Calculated properties

HSE06 gives Cu on Si's site in α-quartz SiO2 in P3221 (in its lowest form at each charge) (remark: the supercell may bias an open shell's anisotropy; not checked against measurements) a strain derivative of the defect formation energy, dE_f/dε, for biaxial tension in the (001) plane, q = -2, EF at the VBM of -56 meV/%, a dE_f/dε for uniaxial stress ∥ [100] (ε > 0 in tension, q = -2, EF = E_VBM, min. over orientations) of -40 meV/% and a max. dE_f/dε over orientations (uniaxial stress ∥ [100], tensile ε > 0, q = -2, EF = E_VBM) of -4 meV/%. r²SCAN predicts that Ru on Ge's site in rutile GeO2 in P42/mnm (in its lowest form at each charge) (remark: the supercell may bias an open shell's anisotropy; not checked against measurements) has a biaxial strain coefficient of the formation energy, (001) plane, tensile strain positive, charge state q = 0 of -33 meV/% and a strain derivative of the defect formation energy under uniaxial tension along [100], charge state 0 of -9 meV/%. r²SCAN predicts that N_O–F_O in HfO₂ in Pca2₁, No. 29 (energetically preferred configuration in each charge state) (remark: the supercell may bias an open shell's anisotropy; not checked against measurements) has a strain derivative of the defect formation energy, dE_f/dε, for biaxial tension in the (001) plane, q = +1, EF at the VBM of -33 meV/% and a formation energy change per unit tensile strain under [100] uniaxial stress, q = +1, EF at the valence band maximum of -24 meV/%. r²SCAN predicts that Bi on In's site in bixbyite In2O3 in Ia-3 (in its lowest form at each charge) (remark: the supercell may bias an open shell's anisotropy; not checked against measurements) has a lowest (most negative or least positive) strain derivative of the formation energy among defect orientations, (001) biaxial tension, charge state +1, Fermi level at the valence band maximum of -74 meV/%, a biaxial strain coefficient of the defect formation energy ((001) plane, tensile positive), highest value over all orientations, charge state +1, Fermi energy at the valence-band edge of -70 meV/%, a dE_f/dε for uniaxial stress ∥ [110] (ε > 0 in tension, q = +1, EF = E_VBM, min. over orientations) of -29 meV/% and a max. dE_f/dε over orientations (uniaxial stress ∥ [110], tensile ε > 0, q = +1, EF = E_VBM) of -18 meV/%. HSE06 gives N on O's site in Si2N2O in Cmc21 (in its lowest form at each charge) (remark: the supercell may bias an open shell's anisotropy; not checked against measurements) a biaxial strain coefficient of the formation energy, (001) plane, tensile strain positive, charge state q = 0 of -64 meV/% and a strain derivative of the defect formation energy under uniaxial tension along [100], charge state 0 of -30 meV/%. DD-r²SCAN predicts that a substitutional vanadium impurity at the Ti site in anatase O₂Ti in I4₁/amd, No. 141 (energetically preferred configuration in each charge state) (remark: the supercell may bias an open shell's anisotropy; not checked against measurements) has a strain derivative of the defect formation energy, dE_f/dε, for biaxial tension in the (001) plane, q = -1, EF at the VBM of -97 meV/%, a dE_f/dε for uniaxial stress ∥ [100] (ε > 0 in tension, q = -1, EF = E_VBM, min. over orientations) of -60 meV/% and a max. dE_f/dε over orientations (uniaxial stress ∥ [100], tensile ε > 0, q = -1, EF = E_VBM) of -18 meV/%. HSE06 gives the Li_Al defect in corundum (Al₂O₃) (energetically preferred configuration in each charge state) (remark: the supercell may bias an open shell's anisotropy; not checked against measurements) a strain derivative of the defect formation energy, dE_f/dε, for biaxial tension in the (001) plane, q = -1, EF at the VBM of -188 meV/%, a dE_f/dε for uniaxial stress ∥ [100] (ε > 0 in tension, q = -1, EF = E_VBM, min. over orientations) of -68 meV/% and a max. dE_f/dε over orientations (uniaxial stress ∥ [100], tensile ε > 0, q = -1, EF = E_VBM) of -64 meV/%. DD-r²SCAN gives V_O–Mg_Zr in m-O₂Zr (energetically preferred configuration in each charge state) (remark: the supercell may bias an open shell's anisotropy; a doubtful electronic state; not checked against measurements) a strain derivative of the defect formation energy, dE_f/dε, for biaxial tension in the (001) plane, q = -1, EF at the VBM of 0 meV/% and a formation energy change per unit tensile strain under [100] uniaxial stress, q = -1, EF at the valence band maximum of -55 meV/%.